Calculated properties

When interstitial Ar in anatase TiO2 (I41/amd) is calculated with HSE06 (remark: the guest may have taken a host atom's site), the shortest Ar–Ti bond length, q = +2 is 2.41 Å. We ran r2SCAN on an interstitial Ar atom (Ar_i) in rhombohedral BaTiO3 and found that its shortest Ar–Ti bond length, q = +4 is 2.35 Å.